- Ag3PO4 (silver orthophosphate) (space group I-42m): HSE lowest optical phonon at the zone centre (negative if imaginary) 24.69 cm⁻¹